First-principles data

Task: estimate the DFT-PBEsol result for monoclinic Cd<sub>2</sub>ZnCuGe<sub>2</sub>O<sub>8</sub> (space group Pm).
Answer: average volume per atom 11 Å³/atom

Q: What does DFT-r2SCAN give for hexagonal Lu<sub>5</sub>Sc<sub>3</sub>Te (space group P-62m)?
A: The average volume per atom is 27 Å³/atom.

Task: estimate the PET-OMat-S (machine-learned potential) result for monoclinic PbSi<sub>3</sub>Sn<sub>4</sub> (space group Cm).
Answer: average volume per atom 31 Å³/atom

Task: estimate the DFT-PBE result for rhombohedral CuMnSe<sub>2</sub> (space group R-3m).
Answer: average volume per atom 18 Å³/atom

Q: What does DFT-r2SCAN give for tetragonal AlBN<sub>2</sub> (space group P-4m2)?
A: The average volume per atom is 8 Å³/atom.

Task: estimate the DFT-PBE result for tetragonal Nb<sub>3</sub>MoCo<sub>8</sub> (space group P-4m2).
Answer: average volume per atom 13 Å³/atom

Task: estimate the MACE-MPA-0 (machine-learned potential) result for rhombohedral Zn<sub>5</sub>CdS<sub>2</sub>Se<sub>4</sub> (space group R3).
Answer: average volume per atom 24 Å³/atom

Q: What does PET-MAD-S 1.6 (machine-learned potential) give for cubic PtGa (space group P2<sub>1</sub>3)?
A: The average volume per atom is 15 Å³/atom.